Simulation summary

Within LDA, Pb$_{2}$Zn$_{2}$TeSe$_{3}$ (Fmm2, orthorhombic) is found to have an E$_{form}$ of -0.33 eV per atom.
WReS$_{2}$Se$_{2}$ (P3m1, trigonal) was studied in PBE (remark: doubtful: it includes the strain energy of another functional's geometry), where its E$_{form}$ equals -0.43 eV per atom.
SrNi$_{2}$As$_{2}$ (P4/nmm, tetragonal) was studied in PBEsol, where its E$_{form}$ equals -0.70 eV per atom.
Within PBE, Sr$_{2}$ZrSnO$_{6}$ (P4/mmm, tetragonal) is found to have an E$_{form}$ of -2.73 eV per atom.
Within LDA, Hf$_{2}$ZrTiN$_{4}$ (Cm, monoclinic) is found to have an E$_{form}$ of -2.18 eV per atom.
Within MACE-MPA-0 (machine-learned potential), AgCrSSe (R3m, rhombohedral) is found to have an E$_{form}$ of -0.41 eV per atom.
Within r²SCAN, GaIn2AlO6 (R3) is found to have an E$_{form}$ of -2.22 eV per atom.
Within PBE, Sn$_{2}$PbSi (P3m1, trigonal) is found to have an E$_{form}$ of 0.22 eV per atom.
AsVSe$_{4}$ (P$\bar{6}$m2, hexagonal) was studied in optB88-vdW (remark: doubtful: it includes the strain energy of another functional's geometry), where its E$_{form}$ equals -0.23 eV per atom.
PbGeSi$_{14}$ (P$\bar{4}$2m, tetragonal) was studied in PBE, where its E$_{form}$ equals 0.09 eV per atom.
Within PBEsol, VNbS4 (P-6m2) (remark: doubtful: it includes the strain energy of another functional's geometry) is found to have an E$_{form}$ of -1.01 eV per atom.
SmKO2 (P63/mmc) was studied in PBEsol, where its E$_{form}$ equals -2.34 eV per atom.
Within rev-vdW-DF2, Ga2CS (R3m) (remark: doubtful: it includes the strain energy of another functional's geometry) is found to have an E$_{form}$ of -0.11 eV per atom.
Within MS2, LiMgNdHg (F$\bar{4}$3m, cubic) (remark: not the ground state) is found to have an E$_{form}$ of -0.17 eV per atom.
Within PBE, Nb4CN3 (Pmm2) is found to have an E$_{form}$ of -1.01 eV per atom.
CsPbBr$_{3}$ (cesium lead bromide) (I4/mcm, tetragonal) was studied in LDA, where its E$_{form}$ equals -1.54 eV per atom.
Within r²SCAN, HfTaSi$_{2}$ (R$\bar{3}$m, rhombohedral) is found to have an E$_{form}$ of -0.34 eV per atom.
LaTi$_{2}$SbO$_{6}$ (Cm, monoclinic) was studied in vdW-DF-C09, where its E$_{form}$ equals -2.93 eV per atom.
Within LDA, Sc$_{3}$CuS$_{3}$Te$_{2}$ (P$\bar{6}$2m, hexagonal) is found to have an E$_{form}$ of -1.01 eV per atom.
Within PET-OMat-S+D3(BJ) (machine-learned potential), HfGe$_{5}$N$_{8}$ (R$\bar{3}$m, rhombohedral) is found to have an E$_{form}$ of -0.32 eV per atom.
Sn$_{2}$GeSiO$_{6}$ (R3, rhombohedral) was studied in MACE-MPA-0 (machine-learned potential), where its E$_{form}$ equals -2.00 eV per atom.
Within PET-OMAD-S+D3(BJ) (machine-learned potential), WMo3S8 (Pmm2) is found to have an E$_{form}$ of -1.08 eV per atom.
Within PBE+D3(BJ), 3R-MoSSe is found to have an E$_{form}$ of -0.85 eV per atom.
Within WC, CoMnNiS4 (Imma) (remark: doubtful: it includes the strain energy of another functional's geometry) is found to have an E$_{form}$ of -0.62 eV per atom.
Within rev-vdW-DF2, In$_{7}$GaZrSe$_{7}$ (P3m1, trigonal) is found to have an E$_{form}$ of -0.39 eV per atom.
Within PBE, Pd$_{3}$Co$_{3}$Sn$_{2}$ (R$\bar{3}$m, rhombohedral) is found to have an E$_{form}$ of -0.10 eV per atom.
ordered Ta$_{0.5}$Nb$_{0.5}$C (C2/m, monoclinic) was studied in MACE-MPA-0 (machine-learned potential), where its E$_{form}$ equals -0.60 eV per atom.
Ti$_{3}$Mo$_{3}$Al$_{4}$ (Amm2, orthorhombic) was studied in PBEsol, where its E$_{form}$ equals -0.23 eV per atom.
Within PBE+D3(BJ), SnSeTe (P3m1) is found to have an E$_{form}$ of -0.22 eV per atom.
Within PBEsol, CoIr$_{2}$Si$_{6}$ (I4/mmm, tetragonal) is found to have an E$_{form}$ of -0.56 eV per atom.
Ni$_{2}$Pt$_{2}$GeSi$_{3}$ (Pm, monoclinic) was studied in SevenNet-0 (machine-learned potential), where its E$_{form}$ equals -0.55 eV per atom.
Within RPBE, Sn$_{3}$N$_{4}$ (tin nitride) (I$\bar{4}$3d, cubic) (remark: doubtful: it includes the strain energy of another functional's geometry) is found to have an E$_{form}$ of 0.48 eV per atom.